{"compound": "RhAl (CsCl prototype), Σ3 (111)[1-10] symmetric tilt grain boundary, Cl on Al site", "system": "replacing Al at the most open boundary site, coverage of one solute atom per 0.61 nm²", "method": "r²SCAN", "remark": "not checked against measurements", "E_seg relative to a substitutional site in bulk RhAl (negative if bound) [eV]": -1.69}